Calculated properties

Within DFT-r2SCAN, BiZnSr2N (#123) is found to have a minimum Zn–N interatomic distance of 2.00 Å, a minimum Sr–N interatomic distance of 2.75 Å and a minimum Sr–Bi interatomic distance of 3.40 Å.